Relaxed structures from a DFT study of O on P's site in InAl3P4 (P-43m)

They can include metastable forms and reference structures, such as a clean host or a free molecule. Learned potentials proposed many of the starting structures, and made any amorphous part.

A periodic cell (Al18In6OP23, charge -1), relaxed in DD-RSH-CAM with forces of up to 0.25 eV/Å left:
48
Lattice="-5.5794 -5.5794 5.5794 -5.5794 5.5794 5.5794 -5.5794 0 -11.1589" pbc="T T T"
P -7.06 -1.389 -9.677
Al -8.467 -0.11 -8.245
P -7.189 1.454 -6.992
P -9.73 -1.632 -6.844
In -5.584 0.02 -5.66
Al -8.469 2.859 -5.575
Al -8.252 -3.055 -5.409
In -11.155 -5.024 -5.016
O -8.762 -4.342 -4.349
P -7.002 -1.458 -4.155
P -9.735 1.457 -4.118
Al -11.398 -3.006 -3.004
Al -5.548 -2.764 -2.806
Al -8.402 -0.05 -2.834
Al -2.779 0.009 -2.762
Al -5.582 2.756 -2.817
Al -11.158 2.851 -2.82
P -9.764 -1.641 -1.66
P -9.641 4.284 -1.634
P -7.008 -4.101 -1.49
P -7.071 1.436 -1.481
P -12.559 1.462 -1.509
P -4.125 -1.433 -1.429
P -15.457 -1.213 -1.201
Al -8.398 -2.799 -0.065
In -11.117 -0.101 -0.143
Al -8.392 2.868 -0.089
In -5.603 0.035 0.044
P -9.69 -4.143 1.429
P -12.556 -1.501 1.4
P -9.724 1.465 1.356
P -7.08 -1.461 1.452
P -7.052 4.126 1.461
P -4.171 1.472 1.577
Al -13.805 0.177 2.507
Al -8.401 0.033 2.761
Al -5.651 -2.797 2.857
Al -5.589 2.902 2.926
P -9.748 -1.447 4.104
P -7.061 1.459 4.149
P -7.071 -4.134 4.195
Al -8.448 -2.786 5.595
In -11.172 0.019 5.59
In -5.636 -0.045 5.632
Al -8.366 2.824 5.621
P -7.208 -1.409 7.077
P -9.748 1.503 7.069
Al -8.482 0.035 8.466
